Calculated properties

| Crystal | Symmetry | Case | Method | Calculated energy band gap [eV] |
|---|---|---|---|---|
| KBaB5O9 | P21/c | on the r2SCAN structure | an optimally tuned hybrid with spin-orbit coupling | 8.81 |
| Cs2Hg3I8 | Cm | on the r2SCAN+rVV10 structure | r2SCAN0 | 3.49 |